Within DFT (PBEsol), Li3Ag in Pm-3m (remark: doubtful: the cell and its end members may not have kept one structure) is found to have an energy of mixing from Li and Ag in the Fm-3m structure of -111.9 meV/atom. Within PET-MAD-S 1.6 (machine-learned potential), LiAg3 in Pm-3m (remark: doubtful: the cell and its end members may not have kept one structure) is found to have an energy of mixing from Li and Ag in the Fm-3m structure of -110.1 meV/atom.